DFT results

hexagonal CsCrTe$_{2}$ in #194 / DFT-r2SCAN / maximum on-site magnetic moment: 3.30 Bohr magnetons / net magnetization: 0.00 T / energy change from FM to the most stable non-FM ordering: -1 meV per magnetic atom